First-principles data

formula & space group & case & theory & theoretical E_g [eV] & lab value \\
\hline
tetragonal Zr₅Se₄ & I4/m, No. 87 & - & hybrid DFT (HSE06) & 0.00 & - \\
K2LaReN4 & I-4 & - & hybrid DFT (HSE06) & 3.07 & - \\
tetragonal Ag₂Fe₂Rh₈AlGa₃ & I4/mmm, No. 139 & - & hybrid DFT (HSE06) & 0.00 & - \\
monoclinic MgCd₂ZnTe₃S & Cm, No. 8 & - & DFT (PBEsol) & 0.91 & - \\
monoclinic Ga₄BNP₄ & Cm, No. 8 & - & HSE03 & 1.01 & - \\
orthorhombic Ir₃Co(100) surface & Imm2, No. 44 & 4.0 Å thick layer & HSE12s & 0.00 & - \\
monoclinic Al₂Ga₄Te₃S₃ & Cm, No. 8 & - & HSE06+D3 & 2.35 & - \\
TiRhPtZn & I-4m2 & - & HISS & 0.00 & - \\
TaV5W6 & Immm & - & hybrid DFT (HSE06) & 0.00 & - \\
tetragonal NiCu₄ & I4/mmm, No. 139 & - & vdW-DF2 & 0.00 & Cu0.8Ni0.2 (alloy): band gap 0 eV (metallic, no gap) \\
orthorhombic Y₅SbBi₄(100) surface & Immm, No. 71 & 8.8 Å thick layer & hybrid DFT (HSE06) & 0.00 & - \\
tetragonal NbTa₈ & I4/mmm, No. 139 & - & WC & 0.00 & - \\